Computed values

According to PBEsol on HSE06 geometries, Sr on Hf's site next to W on Hf's site in HfZrO4 (Pc) (polar orthorhombic phase, Hf and Zr in alternate (001) planes, charge -2, spin 1, about C1 symmetry, nucleus: Hf with 7 O at 2.04 to 2.24 Å, 3.47 Å from the atom with the most spin) has a net spin on the atom (in its Voronoi cell) of 0.007 electrons.
At the PBEsol on HSE06 geometries level, W at a substitutional site in diamond (carbon) (charge 0, spin 1, about Td symmetry, nucleus: W with 12 C at 1.86 to 2.59 Å, part of the defect and with the most spin) shows a net spin on the atom (in its Voronoi cell) of 1.243 electrons.
According to DD-PBE0 on HSE06 geometries, a S–C defect pair (S(O)–C(O)) in low quartz (silica) (charge +1, spin 1/2, about C1 symmetry, nucleus: S with 1 C at 1.76 Å and 2 Si at 2.18 to 2.27 Å, part of the defect, 1.76 Å from the atom with the most spin) has a net spin on the atom (in its Voronoi cell) of 0.082 electrons.
At the PBEsol on HSE06 geometries level, a vacancy–Sn defect pair (V(Si)–Sn(Ge)) in zinc-blende SiGe (an ordered alloy, charge +1, spin 1/2, about Cs symmetry, nucleus: Si with 4 Ge at 2.39 to 2.40 Å, 2.4 Å from the atom with the most spin, mean of 2 alike) (remark: sensitive to the k-mesh) shows a net spin on the atom (in its Voronoi cell) of 0.033 electrons.
At the DD-PBE0 on HSE06 geometries level, a vacancy–Zr defect pair (V(O)–Zr(La)) in hexagonal lanthanum oxide (charge -2, spin 3/2, on the O site with 4 La at a mean 2.39 Å, about C3v symmetry, nucleus: La with 7 O at 2.39 to 2.79 Å, 3.87 Å from the atom with the most spin, mean of 3 alike) shows a net spin on the atom (in its Voronoi cell) of 0.030 electrons.
According to PBEsol on HSE06 geometries, a Zr–Ca defect pair (Zr(Hf)–Ca(Hf)) in baddeleyite-type hafnium oxide (charge -1, spin 1/2, about C1 symmetry, nucleus: Hf with 7 O at 2.03 to 2.34 Å, 2.04 Å from the atom with the most spin) (remark: this charge is never the stable one) has a net spin on the atom (in its Voronoi cell) of -0.011 electrons.
According to DD-PBE0 on HSE06 geometries, a Fe–Al defect pair (Fe(Ga)–Al(Ga)) in β-gallium oxide (C2/m) (charge 0, spin 5/2, on the Ga site with 6 O at a mean 2.00 Å and the Ga site with 6 O at a mean 2.00 Å, about C1 symmetry, nucleus: Fe with 6 O at 1.96 to 2.14 Å, part of the defect and with the most spin) has a net spin on the atom (in its Voronoi cell) of 4.323 electrons.
According to DD-PBE0 on HSE06 geometries, a H–Ga defect pair (H(i)–Ga(As)) in GaAs (gallium arsenide) (charge 0, spin 1/2, about Cs symmetry, nucleus: Ga with 4 As at 2.45 to 2.47 Å, 6.22 Å from the atom with the most spin, mean of 2 alike) has a net spin on the atom (in its Voronoi cell) of 0.017 electrons.
At the PBEsol on HSE06 geometries level, W at a substitutional site in Si (silicon) (charge -1, spin 1/2, about D2d symmetry, nucleus: Si with 4 Si at 2.35 to 2.36 Å, 3.88 Å from the atom with the most spin, mean of 8 alike) shows a net spin on the atom (in its Voronoi cell) of 0.006 electrons.
At the DD-PBE0 on HSE06 geometries level, the Ga–vacancy pair (V(Ge)–Ga(Ge)) in Ge (germanium) (at the measured lattice, charge 0, spin 1/2, about Cs symmetry, nucleus: Ga with 3 Ge at 2.42 to 2.43 Å, part of the defect, 3.98 Å from the atom with the most spin) (remark: sensitive to the k-mesh) shows a net spin on the atom (in its Voronoi cell) of 0.004 electrons.
According to r²SCAN on HSE06 geometries, a defect pair of a vanadium substitutional on Si and a Si antisite on the C site in 4H-silicon carbide (P6_3mc) (4H polytype, charge +2, spin 1/2, on the hexagonal site of C and the hexagonal site of Si, about Cs symmetry, nucleus: C with 4 Si at 1.84 to 1.89 Å, 3.68 Å from the atom with the most spin, mean of 2 alike) has a net spin on the atom (in its Voronoi cell) of 0.005 electrons.
According to PBEsol on HSE06 geometries, an Ir substitutional on Al in α-alumina (R-3c) (charge -3, spin 1/2, about C1 symmetry, nucleus: Al with 3 O at 1.79 to 1.81 Å, 2.34 Å from the atom with the most spin) (remark: this charge is never the stable one) has a net spin on the atom (in its Voronoi cell) of -0.003 electrons.